Computed values

| Crystal | Space group | System | Functional | Remark | Result |
|---|---|---|---|---|---|
| (1 1 0)-oriented La₂CoPtGe₄ surface | Amm2, No. 38 | 6.1 Å thick layer | HSE | doubtful: it includes the strain energy of another functional's geometry | surface energy 1.2 J/m2 |
| (112̄0)-oriented LaZnAsN surface | R3m, No. 160 | 7.9 Å thick layer | r²SCAN | - | mean distance to the nearest neighbour 2.109 Å; distance between the film's outermost nuclei 6.107 Å; shortest distance between two atoms 1.859 Å |
| PdCr₂Te₄ | I4₁/amd, No. 141 | neutral Pd_Te, 28 atoms/cell | HSE | - | density of states within about 0.4 eV of the Fermi level 0.433 states/eV per atom; spin polarisation near the Fermi level -14.40 %; net spin moment of the cell 24.4 μB; largest spin moment on one atom 3.455 μB |
| Pu₂Ni₂Sn | P4/mbm, No. 127 | Co_Ni, 12.5% Co-doped | r²SCAN | not the ground state; doubtful: differences from other cells or methods may come from unequal k-meshes, smearings or other settings | net spin moment of the cell 39.36 μB |
| MgZrPdZn | F4̄3m, No. 216 | - | GGA-PBEsol | - | energy of formation -0.5 eV/atom |
| ordered Sn₀.₅Si₀.₅N | Ima2, No. 46 | - | GW (G0W0@HSE06) | - | calculated band gap 1.4 eV |
| Pd₄In₃ | R3̄, No. 148 | Ag_In, 1 of 12 replaced | r²SCAN | - | substitution energy 0.8 eV |
| LaNi₄Si | Cmmm, No. 65 | Hf_La, 1 of 6 replaced | r2SCAN+rVV10+SOC | doubtful: it includes the strain energy of another functional's geometry | substitution energy -0.1 eV |